DFT results

* Mg2Cd2HgSSe4 (Pm): HSE06 median energy of the optical transitions 6.247 eV
* 2H-SiC (P63mc), Sn substituting for Si, 1 in 24: mBJ median energy of the optical transitions 8.176 eV
* CsRb2Au3Sb2 (C2/m, #12): r2SCAN median energy of the optical transitions 3.181 eV
* Cd2TiO4 (P4322): HSE06 median energy of the optical transitions 7.699 eV
* ordered Ge1.5Si1.5N4 (P-6, #174), Hf_Ge defect, substitution level 1/6: PBEsol median energy of the optical transitions 8.416 eV
* InSb2O4Cl (P4/mmm): PBEsol median energy of the optical transitions 5.733 eV
* CaSnGeP2 (R3m, #160): LDA median energy of the optical transitions 2.431 eV
* BiSbOS2 (Cmc21, #36): evGW0@PBEsol median energy of the optical transitions 4.471 eV
* Hf2Ti4SiGeO16 (Immm, #71): HSE06 median energy of the optical transitions 8.510 eV
* In6TeO12 (R-3, #148): TASK median energy of the optical transitions 10.51 eV
* Ca3NiMnO6 (R-3c, #167): PBEsol (remark: not the ground state) median energy of the optical transitions 5.180 eV
* YCuMo2O8 (P-1): GW (G0W0@r2SCAN) median energy of the optical transitions 6.003 eV
* GaAl5As6 (P-4m2, #115): mTASK median energy of the optical transitions 6.056 eV
* ordered MgTe0.5Se0.5 (P4/mmm, #123): M06-SX median energy of the optical transitions 5.962 eV
* Sn4Hg2Se3Te3 (Pm, #6): HSE06 median energy of the optical transitions 2.744 eV
* Cu2GaAlS4 (Fmm2, #42): HSE06 median energy of the optical transitions 7.381 eV
* Li3BiO4 (Fmmm, #69): HSE06 median energy of the optical transitions 7.704 eV
* Sr3TaNbO8 (R3m, #160): DD-RSH-CAM median energy of the optical transitions 11.77 eV
* Ba3PdO4 (I4/mmm, #139): LDA median energy of the optical transitions 5.871 eV
* Ca4BiTe2Br (Cccm, #66): TM median energy of the optical transitions 4.088 eV
* Bi2SnO5 (Cmc21, #36): HSE06 median energy of the optical transitions 7.824 eV
* Ba3SiS4O (R3m, #160): r2SCAN median energy of the optical transitions 6.927 eV, energy of mixing from Ba3SiO5 and Ba3SiS5 in the P-43m structure -28.88 meV/atom
* Al4TeSeS2 (Cm, #8): PBE0 median energy of the optical transitions 6.756 eV
* SnPb5S3Te2Se (Cm, #8): M11 median energy of the optical transitions 7.864 eV